DFT results

DFT (r2SCAN) run on Na2BiS3 [P-1, no. 2] finished: electric field gradient (EFG) Vzz at bismuth nuclei = -34.7 ×10²¹ V/m², EFG asymmetry parameter η at the Bi site = 0.99, Bi NQCC (absolute value) = 354 MHz, highest nuclear quadrupole resonance frequency of bismuth = 54.1 MHz
DFT (r2SCAN) run on Sr2Pd4In5 [Fmmm, no. 69] finished: average volume per atom = 23.6 A^3/atom
DFT (r2SCAN) run on La2Si2O7 [P1, no. 1] finished: me* = 5.90 m_e
r2SCAN+rVV10 run on CsZn2PuBr8 [R-3, no. 148] finished: energy offset ΔE to the next same-spin valence band = 0.18 eV, separation of the valence-band edges of the two spin channels = 0.71 eV
r2SCAN shifted to the HSE06 gap run on IrS2 [Pnma, no. 62] finished: long-wavelength limit of the optical refractive index n∞ = 3.71, ion-clamped dielectric constant = 13.8, RI at 589 nm = 4.45, zero-frequency electronic birefringence Δn(0) = 0.353, birefringence (λ = 589 nm) = 0.680, lowest photon energy with direct absorption coefficient α_dir ≥ 1 μm⁻¹ = 1.35 eV
DFT (r2SCAN) run on CaCu2Sb2 [P4/nmm, no. 129] finished: electric field gradient (EFG) Vzz at calcium nuclei = 0.96 ×10²¹ V/m², EFG asymmetry parameter η at the Ca site = 0.00, Ca NQCC (absolute value) = 0.951 MHz, highest nuclear quadrupole resonance frequency of calcium = 0.204 MHz
DFT (r2SCAN) run on RaAg6Se4 [I4/mmm] finished: calculated band-gap energy = 0.00 eV
DFT (r2SCAN) run on Y3PdCd3Ge2 [P-62m, no. 189] finished: absorptive part ε2 of the interband dielectric function averaged from 800 to 2500 nm = 25
DFT (r2SCAN) run on B2 YbRh finished: stiffness coefficient c11 = 167 GPa, stiffness coefficient c12 = 79.6 GPa, stiffness coefficient c44 = 40.5 GPa
DFT (r2SCAN) run on Mg4Au3 [R-3m] finished: shortest Mg–Au distance = 2.72 angstrom
DFT (r2SCAN) run on LiCeGe2 [Pnma] finished: interband ε2 at 0.5 eV = 29, interband ε2 at 0.75 eV = 21, interband ε2 at 1 eV = 17, interband ε2 at 1.25 eV = 17, interband ε2 at 1.5 eV = 16, interband ε2 at 2 eV = 16
DFT (r2SCAN) run on IrAu3Zn4 [P4/mmm, no. 123] finished: unscreened Drude plasma energy = 6.76 eV, lowest principal unscreened plasma frequency = 5.68 eV, localized surface plasmon resonance quality factor −ε1/ε2 at 633 nm = 1.1, total solar absorptance of an opaque surface = 26 %, light transmittance τv of a 10 nm layer = 30 %, width of the photon-energy range with hyperbolic dispersion = 0.00 eV
DFT (r2SCAN) run on La2YMg3Ir2Pt [Amm2, no. 38] finished: E_f = -0.78 eV per atom
hybrid DFT (HSE06) run on Sr3ZnON2 [P4/mmm] finished: calculated band-gap energy = 1.86 eV
r2SCAN+U shifted to the HSE06 gap run on LaMgFeSnO6 [Pc] finished: RI at 589 nm (46° from the c axis) = 2.11, refractive index at 589 nm for light polarized along b = 2.13, refractive index for 589 nm light polarised at an angle of 12° to the a-axis = 2.13
r2SCAN+U run on TlMnP3O9 [Pnma, no. 62] finished: n-type DOS effective mass = 2.0 m_e, effective density of states in the conduction band at room temperature = 7.1e+19 per cm³, energy separation to the next conduction band of the same spin = 0.02 eV, hole DOS effective mass = 26 m_e, effective density of states at the valence band edge at room temperature = 3.3e+21 per cm³, energy offset ΔE to the next same-spin valence band = 0.00 eV
hybrid DFT (HSE06) run on RbMnAs [P4/nmm, no. 129] finished: calculated minimum direct band gap = 1.71 eV
DFT (r2SCAN) run on BaAg2SnGe [P4/nmm, no. 129] finished: interband ε2 at 0.5 eV = 38, interband ε2 at 0.75 eV = 28, interband ε2 at 1 eV = 26, interband ε2 at 1.25 eV = 19, interband ε2 at 1.5 eV = 10, interband ε2 at 2 eV = 7.2
DFT (r2SCAN) run on K2CeTeO6 [Fm-3m, no. 225] finished: electron occupation of the 5s subshell per tellurium atom = 0.7, barycentre of the filled part of the Te 5s band referenced to the valence band edge Ev = -8.80 eV, electron occupation of the 5p subshell per tellurium atom = 1.2, barycentre of the filled part of the Te 5p band referenced to the valence band edge Ev = -4.86 eV, electron occupation of the 2p subshell per oxygen atom = 4.9, barycentre of the filled part of the O 2p band referenced to the valence band edge Ev = -1.88 eV
r2SCAN+rVV10 run on Y3SiTe2 [Immm] finished: σ_abs/V for a small spherical nanoparticle in water at λ = 400–700 nm = 13 μm²/μm³, σ_abs/V for a small spherical nanoparticle in water at λ = 700–1350 nm = 9.0 μm²/μm³
DFT (r2SCAN) run on AgAu4Zn [C2/m, no. 12] finished: stiffness coefficient c46 = -10.8 GPa
r2SCAN+rVV10 shifted to the HSE06 gap run on C13H10N4O [P-1, no. 2] finished: long-wavelength limit of the optical refractive index n∞ = 1.96, ion-clamped dielectric constant = 3.83, RI at 589 nm = 2.11, zero-frequency electronic birefringence Δn(0) = 0.835, birefringence (λ = 589 nm) = 1.114, lowest photon energy with direct absorption coefficient α_dir ≥ 1 μm⁻¹ = 3.05 eV
DFT (r2SCAN) run on BaLaZn2Ge2 [P-3m1, no. 164] finished: electric field gradient (EFG) Vzz at germanium nuclei = -3.30 ×10²¹ V/m², EFG asymmetry parameter η at the Ge site = 0.00, Ge NQCC (absolute value) = 15.7 MHz, highest nuclear quadrupole resonance frequency of germanium = 2.61 MHz
DFT (r2SCAN) run on NaH3Se2O6 [P21/c] finished: slope of Eg versus pressure = -16.3 meV/GPa, calculated volumetric deformation potential of the energy gap = 0.32 eV, calculated derivative of the smallest direct gap with respect to ln V = 0.18 eV, bulk modulus B = 20.0 GPa